Computed values

gaseous GeMeBr3⁻, doublet, anion of: tribromo(methyl)germane | ωB97X-D3(BJ) | Ge-C distance: 1.967 Å | shortest Ge-Br distance (center to ligand): 2.405 Å | longest Ge-Br distance (center to ligand): 2.535 Å | smallest Br-Ge-Br angle: 106 degrees | largest Br-Ge-Br angle: 142 degrees | smallest Br-Ge-C angle: 97 degrees
gaseous GeMeI3⁻, doublet, anion of: triiodo(methyl)germane | ωB97X-D3(BJ) | Ge-C distance: 1.972 Å | shortest Ge-I distance (center to ligand): 2.668 Å | longest Ge-I distance (center to ligand): 2.685 Å | C-Ge-I angle: 98 degrees | smallest I-Ge-I angle: 117 degrees | largest I-Ge-I angle: 120 degrees